CoAuSn6 (space group R-3) | PET-OMat-S (machine-learned potential) (remark: without LO-TO splitting) | ω$_{max}$(Γ): 232 cm^-1
Co$_3$Pt$_4$Cu intermetallic (space group #123) | MACE-MPA-0 (machine-learned potential) (remark: without LO-TO splitting) | ω$_{max}$(Γ): 224 cm^-1
FeAl$_6$Ge$_2$ (iron aluminum germanide) (space group #189) | DFT (PBEsol) (remark: without LO-TO splitting) | ω$_{max}$(Γ): 329 cm^-1
Mg$_6$Ir$_2$Ag intermetallic (space group #164) | DFT (PBEsol) (remark: without LO-TO splitting) | ω$_{max}$(Γ): 333 cm^-1
YScSi (space group I4/mmm) | SevenNet-l3i5 (machine-learned potential) (remark: without LO-TO splitting) | ω$_{max}$(Γ): 250 cm^-1
Pt$_5$Ni$_7$ intermetallic (space group #12) | SevenNet-0 (machine-learned potential) (remark: without LO-TO splitting) | ω$_{max}$(Γ): 235 cm^-1
SnGe$_4$S$_2$Te$_3$ (space group #160) | DFT (PBEsol) (remark: without LO-TO splitting) | ω$_{max}$(Γ): 231 cm^-1
K$_2$Rb$_2$OBr$_2$ (space group #139) | DFT-LDA (remark: without LO-TO splitting) | ω$_{max}$(Γ): 304 cm^-1
Pd$_4$Ni$_5$ intermetallic (space group #139) | r2SCAN meta-GGA (remark: without LO-TO splitting) | ω$_{max}$(Γ): 255 cm^-1
Ge$_3$AsP$_2$ (space group #12) | MACE-MPA-0+D3(BJ) (machine-learned potential) (remark: without LO-TO splitting) | ω$_{max}$(Γ): 327 cm^-1
CaCu$_2$Al intermetallic (space group #166) | PET-OMat-S (machine-learned potential) (remark: without LO-TO splitting) | ω$_{max}$(Γ): 329 cm^-1
Pt$_5$Ni$_4$ intermetallic (space group #12) | DFT (PBEsol) (remark: without LO-TO splitting) | ω$_{max}$(Γ): 223 cm^-1